{"compound": "cubic lead selenide (110)/orthorhombic zirconia(110) interface", "method": "r²SCAN+rVV10", "ideal work of separation [J m⁻²]": 0.804, "minimum atom–atom distance between film and substrate [Å]": 2.33, "interfacial dipole energy [eV]": 0.668}
{"compound": "F-43m ZnSe(111)A on P-3m1 AgScSe2(10-10), fit 2", "method": "r²SCAN+rVV10", "ideal work of separation [J m⁻²]": 1.01, "minimum atom–atom distance between film and substrate [Å]": 2.38, "interfacial dipole energy [eV]": -0.647}
{"compound": "Fm-3m ScS(100) on Fm-3m HfN(100)", "method": "r²SCAN+rVV10", "ideal work of separation [J m⁻²]": 1.03, "minimum atom–atom distance between film and substrate [Å]": 2.50, "work function of ScS minus that of HfN [eV]": 0.728}
{"compound": "Fm-3m CaS(100) on P-3m1 Sm2O2S(0001)", "method": "r²SCAN+rVV10", "ideal work of separation [J m⁻²]": 0.626, "minimum atom–atom distance between film and substrate [Å]": 2.42, "interfacial dipole energy [eV]": 0.0231}
{"compound": "cubic cobalt disilicide (110)/cubic copper(100) interface, fit 3", "method": "r²SCAN+rVV10", "ideal work of separation [J m⁻²]": 3.33, "minimum atom–atom distance between film and substrate [Å]": 2.28, "work function of CoSi2 minus that of Cu [eV]": 0.524}
{"compound": "hexagonal cadmium sulfide (0001)A/trigonal Li2CeP2(0001) interface", "method": "r²SCAN+rVV10", "ideal work of separation [J m⁻²]": 0.969, "minimum atom–atom distance between film and substrate [Å]": 2.35, "interfacial dipole energy [eV]": 1.63}
{"compound": "tungsten(110)/niobium carbide (001) interface", "method": "r²SCAN+rVV10", "ideal work of separation [J m⁻²]": 3.96, "metal–substrate work of adhesion Wa (not exceeding 2σ_metal) [J m⁻²]": 3.96, "Young–Dupré contact angle [deg]": 89.4, "equilibrium interface separation deq [Å]": 1.44}
{"compound": "hexagonal cadmium sulfide (11-20)/tetragonal platinum(II) sulfide (101) interface", "method": "r²SCAN+rVV10", "ideal work of separation [J m⁻²]": 1.03, "minimum atom–atom distance between film and substrate [Å]": 2.39, "interfacial dipole energy [eV]": 0.00614}
{"compound": "orthorhombic nickel monosilicide (001)/rhombohedral cadmium chloride (0001) interface", "method": "r²SCAN+rVV10", "remark": "this method failed a lab check: work of separation", "ideal work of separation [J m⁻²]": 0.350}
{"compound": "P-3m1 MgBr2(0001) on Fm-3m SrO(100)", "method": "r²SCAN+rVV10", "ideal work of separation [J m⁻²]": 0.244, "minimum atom–atom distance between film and substrate [Å]": 3.40, "interfacial dipole energy [eV]": -0.182}
{"compound": "Cmcm SrSn(111) on Pm-3m NbRh3(110)", "method": "r²SCAN+rVV10", "ideal work of separation [J m⁻²]": 2.81, "minimum atom–atom distance between film and substrate [Å]": 2.57, "work function of SrSn minus that of NbRh3 [eV]": -0.877}
{"compound": "tetragonal tantalum phosphide (101)/cubic magnesium oxide (100) interface, fit 2", "method": "r²SCAN+rVV10", "remark": "this method failed a lab check: work of separation", "ideal work of separation [J m⁻²]": 0.586}